Simulation summary

clean (101̄0) surface of ruthenium, reaction [C6H5N]H* + Hf(NMe2)4 → [C6H5N]Hf(NMe2)3* + HNMe2 (Hf(NMe2)4 = tetrakis(dimethylamido)hafnium) at a full inhibitor layer of aniline (bound by aniline → C6H6N* + ½ H2; 3.3 per nm²), 0.92 nm² cell, gas at 10 Pa by transition-state theory on r²SCAN+rVV10 (remark: not checked against measurements; r2SCAN+rVV10's magnetism here may be an artefact; with estimated vibrations) => log10 of the back-reaction rate constant in s⁻¹ at 250 °C 6.8, log10 of the reaction probability at 250 °C -16.0
clean (110) surface of tungsten, tetrakis(dimethylamido)hafnium adsorbed on a full inhibitor layer of (dimethylamino)dimethyl(3,3,3-trifluoropropyl)silane (bound by SiMe2(C2H4CF3)(NMe2) → SiC6H13NF3* + CH3*; 1.3 per nm²), less one molecule per cell,, 1.48 nm² cell by transition-state theory on optB88-vdW//r²SCAN+rVV10 (remark: not checked against measurements; with estimated vibrations) => kB T² d ln k_des/dT for molecular desorption at 250 °C 2.59 eV, decadic logarithm of the molecular desorption rate constant in s⁻¹ at 150 °C -7.2, decadic logarithm of the molecular desorption rate constant in s⁻¹ at 250 °C -1.3, decadic logarithm of the molecular desorption rate constant in s⁻¹ at 350 °C 2.7
amorphous SiO₂ film surface with an areal OH density of 4.1/nm², reaction [C4H12NSi]* + Mo(MeCp)(CO)2(NO) → [C4H12NSi]Mo(MeCp)(CO)(NO)* + CO (Mo(MeCp)(CO)2(NO) = dicarbonyl(methylcyclopentadienyl)(nitrosyl)molybdenum) at a full inhibitor layer of bis(dimethylamino)dimethylsilane (bound by SiMe2(NMe2)2 + H* → SiC4H12N* + C2H7N; 2.1 per nm²), 1.45 nm² cell by ωB97M-V//r²SCAN+rVV10 (remark: not checked against measurements; an unconfirmed saddle; one patch of a glass that a learned potential made; the slab has a lower form) => transition-state energy relative to the separated reactants 0.98 eV, transition-state energy relative to the adsorbed state 1.83 eV
amorphous HfO2 with 6.7 F per nm², HfCl4 adsorbed, 1.19 nm² cell by transition-state theory on r²SCAN+rVV10 (remark: not checked against measurements; includes a rearrangement of the surface; one patch of a glass that a learned potential made; the slab has a lower form) => kB T² d ln k_des/dT for molecular desorption at 250 °C 1.84 eV, log10 A (s⁻¹), molecular desorption, 250 °C 17.6, decadic logarithm of the molecular desorption rate constant in s⁻¹ at 150 °C -4.3, decadic logarithm of the molecular desorption rate constant in s⁻¹ at 250 °C -0.1, decadic logarithm of the molecular desorption rate constant in s⁻¹ at 350 °C 2.7, decadic logarithm of the molecular desorption rate constant in s⁻¹ at 450 °C 4.7